Computed values

Task: estimate the SCAN+rVV10 result for the (100) surface of tetragonal cesium magnesium bromide (Cs$_{2}$MgBr$_{4}$) [I4/mmm] (5.4 Å film) (remark: doubtful: it includes the strain energy of another functional's geometry).
Answer: surface formation energy 0.20 J m⁻²

Task: estimate the PET-OMat-S (machine-learned potential) result for Ca6Mg2N [Fm-3m] (remark: without LO-TO splitting).
Answer: top zone-centre optical mode 305 cm^-1

Q: What does B3LYP give for a neutral missing sulfur atom (site 1 of 4) in pseudo-hollandite Cr$_{5}$S$_{8}$Tl (28-atom cell) (remark: not the ground state; doubtful: the k-mesh, or the interpolation on it, may be too coarse)?
A: The theoretical largest energy gap near the Fermi level is 0.632 eV and the theoretical highest occupied to lowest unoccupied eigenvalue gap is 0.595 eV.

Q: What does r²SCAN give for a neutral H interstitial in Ba2MgUO6 [Fm-3m] (40-atom cell)?
A: The cell spin magnetic moment is 1 μB and the largest single-site spin moment (m$_{max}$) is 0.605 μB.

Q: What does PBEsol give for a neutral Ti vacancy (site 4 of 4) in Ti4WAl2C3 [R3m] (40-atom cell, from the pure elements)?
A: The energy of formation is 5.48 eV.

Q: What does HSE06+D3 give for orthorhombic ordered In$_{0.5}$Ga$_{0.5}$Se [Pmm2]?
A: The theoretical band gap is 1.49 eV.

Q: What does r²SCAN give for the (001) surface of FeAl3 [P42/mnm] (15.7 Å film)?
A: The surface formation energy is 2.29 J m⁻².

Task: estimate the PBEsol result for the (001) surface of monoclinic Ge$_{3}$Si$_{3}$Ta$_{2}$W [C2] (13.2 Å film).
Answer: theoretical band gap 0.00 eV

Task: estimate the SevenNet-l3i5 (machine-learned potential) result for a substitutional carbon impurity at the nitrogen site in tetragonal As$_{2}$Ga$_{4}$NSb [I$\bar{4}$2m] (1 in 4).
Answer: substitutional energy 0.71 eV

Task: estimate the rev-vdW-DF2 result for monoclinic Nb$_{2}$PdS$_{3}$Se$_{3}$ [Cm].
Answer: DOS within ~0.2 eV of E$_{F}$ 0.189 states/eV per atom

Q: What does HSE06+D3(BJ) give for a substitutional iodine impurity at the selenium site (site 4 of 4) in trigonal tin platinum selenide (SnPtSe$_{4}$) [P$\bar{3}$m1] (1 in 24)?
A: The DOS within ~0.4 eV of E$_{F}$ is 0.181 states/eV per atom.

Task: estimate the r²SCAN result for a substitutional chlorine impurity at the sulfur site in cubic SSeSn [F$\bar{4}$3m] (1 in 16).
Answer: unit-cell parameter a 10.70 Å, mean dopant-site bond length (CN = 3) 2.795 Å and volume change per atom -0.003 %

Q: What does optPBE-vdW give for the (110) surface of tetragonal Cs$_{5}$F$_{4}$H [I4/m] (6.7 Å film) (remark: doubtful: it includes the strain energy of another functional's geometry)?
A: The surface formation energy is 0.32 J m⁻².

Q: What does BEEF-vdW give for rhombohedral Mg$_{4}$PdZn$_{2}$ intermetallic [R$\bar{3}$m] (remark: doubtful: it includes the strain energy of another functional's geometry)?
A: The E$_{f}$ is -0.23 eV atom⁻¹.

Q: What does r2SCAN+SOC give for a neutral Cu-on-Pt antisite (next to 11 Cu and 1 Pt) in Pt3Cu8 [C2/m] (33-atom cell, Pt-rich) (remark: doubtful: it includes the strain energy of another functional's geometry)?
A: The energy of formation is 0.56 eV.

Q: What does r²SCAN give for tetragonal Ag$_{9}$ZnIn$_{2}$ intermetallic [P4/mmm]?
A: The unit-cell parameter a is 4.192 Å and the unit cell dimension c is 12.10 Å.